According to HSE06, Ga on Al's site next to Ge on Al's site in wurtzite AlN (P63mc) (charge 0, spin 1/2, about Cs symmetry, nucleus: Al with 4 N at 1.89 to 1.91 Å, 2.93 Å from the atom with the most spin, mean of 2 alike) (remark: this charge is never the stable one; the isotropic part lacks core polarization) has an aluminum-27 A-tensor principal value closest to zero of -7.03 MHz, a ²⁷Al principal hyperfine constant Aii (middle in magnitude) of -11.9 MHz and a largest-magnitude principal component of A(²⁷Al) of -12.0 MHz. According to HSE06, a pair made of substitutional Zr on the Al site and substitutional Zr on the Al site (ZrAl–ZrAl) in α-Al₂O₃ (R3̄c) (charge +1, spin 1/2, about D3 symmetry, nucleus: Al with 6 O at 1.83 to 2.01 Å, 3.51 Å from the atom with the most spin, mean of 6 alike) (remark: the isotropic part lacks core polarization) has an aluminum-27 A-tensor principal value closest to zero of 1.80 MHz, a ²⁷Al principal hyperfine constant Aii (middle in magnitude) of 1.83 MHz and a largest-magnitude principal component of A(²⁷Al) of 2.93 MHz.